Simulation summary

When Pt₃Rh₄Ni (I4/mmm) is calculated with r2SCAN, the mean interband ε2 from 800 to 2500 nm is 74.
We ran r2SCAN on Y₄GaC₂Bi (P-6m2) and found that its mean interband ε2 from 800 to 2500 nm is 15.
We ran r2SCAN on AuCa₂Ge₂ (C2/m) and found that its mean interband ε2 from 800 to 2500 nm is 11.
We ran r2SCAN+rVV10 on La₆P₂NTe₃ (C2/m) and found that its mean interband ε2 from 800 to 2500 nm is 7.6.
We ran r2SCAN+rVV10 on ScSnTe3 (P21/m) and found that its mean interband ε2 from 800 to 2500 nm is 6.9.
When La₄SbNSe₂ (Cmcm) is calculated with r2SCAN+rVV10, the mean interband ε2 from 800 to 2500 nm is 10.
We ran r2SCAN on Y4N3 (I4/mmm) and found that its mean interband ε2 from 800 to 2500 nm is 14.
We ran r2SCAN on MnPd₂Si (Cmcm) and found that its mean interband ε2 from 800 to 2500 nm is 25.